| Formula | System | Functional | Remark | Mean electronic dielectric constant |
|---|---|---|---|---|
| Y,Gd-codoped m-ZrO$_{2}$ (P21/c), 6.25% Y and 6.25% Gd per cation site, compensating V_O on 3.12% of O sites | stress-free, one quasi-random Zr28Y2Gd2O62 cell | r²SCAN | not checked against measurements | 4.69 |
| t-phase ZrO$_{2}$ (P42/nmc) with 3.12% Pb (cation-site basis) and 1.56% compensating O vacancies (O-site basis) | stress-free, one quasi-random Zr31PbO63 cell | r²SCAN | not checked against measurements | 5.12 |
| t-ZrO$_{2}$ (P42/nmc) | clamped to the polar phase's (101) plane at +2% biaxial strain, in its own lowest orientation | r²SCAN | not checked against measurements | 5.04 |
| tetragonal P42/nmc Hf$_{0.5}$Zr$_{0.5}$O$_{2}$ co-doped with Y on 6.25% of cation sites and F on 3.12% of anion sites | stress-free, one quasi-random Hf15Zr15Y2O62F2 cell | LDA | not checked against measurements | 5.26 |
| antimony-doped Hf$_{0.5}$Zr$_{0.5}$O$_{2}$, monoclinic P21/c polymorph, 18.8% cation-site substitution, 4.69% of O sites vacant as compensation | stress-free, one quasi-random Hf13Zr13Sb6O61 cell | HSE | not checked against measurements | 4.62 |
| tetragonal P42/nmc Hf$_{0.5}$Zr$_{0.5}$O$_{2}$ co-doped with Ga on 6.25% of cation sites and F on 3.12% of anion sites | stress-free, one quasi-random Hf15Zr15Ga2O62F2 cell | r2SCAN+rVV10 | not checked against measurements; the tetragonal cell is distorted, and is tetragonal only on average; the cell is held, and may deform if free | 4.79 |
| t-phase Hf$_{0.5}$Zr$_{0.5}$O$_{2}$ (P42/nmc) with 6.25% Y (cation-site basis) and 1.56% compensating O vacancies (O-site basis) | clamped to the polar phase's (001) plane at -2% biaxial strain, in its own lowest orientation, one quasi-random Hf15Zr15Y2O63 cell | GGA-PBEsol | not checked against measurements | 5.33 |
| t-phase ZrO$_{2}$ (P42/nmc) with 6.25% In (cation-site basis) and 1.56% compensating O vacancies (O-site basis) | clamped to the polar phase's (111) plane at -2% biaxial strain, in its own lowest orientation, one quasi-random Zr30In2O63 cell | r2SCAN+rVV10 | not checked against measurements | 5.03 |
| terbium-doped Hf$_{0.5}$Zr$_{0.5}$O$_{2}$, monoclinic P21/c polymorph, 12.5% cation-site substitution, 3.12% of O sites vacant as compensation | stress-free, one quasi-random Hf14Zr14Tb4O62 cell | HSE | not checked against measurements | 4.28 |
| charge-compensated Y/Ce co-doped polar orthorhombic Hf$_{0.5}$Zr$_{0.5}$O$_{2}$ (Pca2_1) with Y on 6.25% and Ce on 3.12% of cation sites and vacancies on 1.56% of O sites | stress-free, one quasi-random Zr15Hf14Y2CeO63 cell | HSE | not checked against measurements | 4.52 |
| tetragonal (P42/nmc) HfO2 with Y on 6.25% of the cation sites and compensating vacancies on 1.56% of the O sites | clamped to the polar phase's (001) plane at +3% biaxial strain, in its own lowest orientation, one quasi-random Hf30Y2O63 cell | r2SCAN+rVV10 | not checked against measurements; the tetragonal cell is distorted, and is tetragonal only on average | 4.51 |
| polar orthorhombic (Pca21) Hf0.5Zr0.5O2 with Si on 6.25% of the cation sites | (111) film at -2% biaxial strain, one quasi-random Hf15Zr15Si2O64 cell | LDA | not checked against measurements | 5.23 |
| t-HfO$_{2}$ (P42/nmc) | clamped to the polar phase's (001) plane at -3% biaxial strain, in its own lowest orientation | r²SCAN | not checked against measurements | 4.74 |
| HfO$_{2}$:Ge (25 cat%) in the monoclinic P21/c phase | stress-free, one quasi-random Hf24Ge8O64 cell | HSE | not checked against measurements; the monoclinic phase is strongly distorted | 4.22 |
| polar orthorhombic (Pca21) ZrO2 with Te on 6.25% of the cation sites | stress-free, one quasi-random Zr30Te2O64 cell | GGA-PBEsol | not checked against measurements | 5.68 |
| ZrO$_{2}$:Si (12.5 cat%) in the monoclinic P21/c phase | stress-free, one quasi-random Zr28Si4O64 cell | r2SCAN+rVV10 | not checked against measurements; the monoclinic phase is strongly distorted; a more distorted form of the stress-free monoclinic phase is lower | 4.71 |
| Pca2₁ HfO$_{2}$ with 18.8% Ga on cation sites, compensated by vacancies on 4.69% of O sites | stress-free, one quasi-random Hf26Ga6O61 cell | r2SCAN+rVV10 | not checked against measurements | 4.56 |
| ZrO$_{2}$:Ca,Mo (3.12 and 3.12 cat%, respectively) in the monoclinic P21/c phase | stress-free, one quasi-random Zr30CaMoO64 cell | HSE | not checked against measurements | 4.56 |
| polar orthorhombic (Pca21) Hf0.75Zr0.25O2 with Al on 12.5% of the cation sites and compensating vacancies on 3.12% of the O sites | stress-free, one quasi-random Hf21Zr7Al4O62 cell | r2SCAN+rVV10 | not checked against measurements | 4.57 |
| antimony-doped Hf$_{0.5}$Zr$_{0.5}$O$_{2}$, monoclinic P21/c polymorph, 6.25% cation-site substitution, 1.56% of O sites vacant as compensation | stress-free, one quasi-random Hf15Zr15Sb2O63 cell | r2SCAN+rVV10 | not checked against measurements | 4.87 |
| t-phase HfO$_{2}$ (P42/nmc) with 6.25% Sm (cation-site basis) and 1.56% compensating O vacancies (O-site basis) | stress-free, one quasi-random Hf30Sm2O63 cell | GGA-PBEsol | not checked against measurements; the tetragonal cell is distorted, and is tetragonal only on average | 5.11 |
| P21/c monoclinic Hf$_{0.5}$Zr$_{0.5}$O$_{2}$ with cation-site V (6.25%) and anion-site N (3.12%) | stress-free, one quasi-random Hf15Zr15V2O62N2 cell | r2SCAN+rVV10 | not checked against measurements | 4.93 |
| charge-compensated Al/Ti co-doped polar orthorhombic Hf$_{0.5}$Zr$_{0.5}$O$_{2}$ (Pca2_1) with Al on 12.5% and Ti on 6.25% of cation sites and vacancies on 3.12% of O sites | stress-free, one quasi-random Hf13Zr13Al4Ti2O62 cell | LDA | not checked against measurements; a more distorted form of the stress-free polar phase is lower | 5.17 |
| tetragonal (P42/nmc) Hf0.5Zr0.5O2 with La on 3.12% of the cation sites, Y on 3.12% of the cation sites and compensating vacancies on 1.56% of the O sites | stress-free, one quasi-random Hf15Zr15LaYO63 cell | r2SCAN+rVV10 | not checked against measurements; the tetragonal cell is distorted, and is tetragonal only on average; the cell is held, and may deform if free | 4.86 |